Simulation summary

We ran LAK on r2SCAN geometries on a Ga atom (bonded to 4 O at 1.82 to 1.87 Å) in a-InGaZnO4 (cooling rate 3 K/ps) (quenched structure 7, no defects) (remark: such values missed their lab check; a learned potential made the glass) and found that its ⁷¹Ga QCC (C_Q) is 13.2 MHz.